DFT results

Compound & Symmetry & Functional & Calculated E$_g$ (with SOC) [eV] \\
\hline
Ba$_2$Bi$_4$In$_2$Sr & C2/m & r2SCAN+rVV10 & 0.00 \\
AuC$_2$Ti$_4$Zn & P$\bar{6}$m2 & r2SCAN meta-GGA & 0.00 \\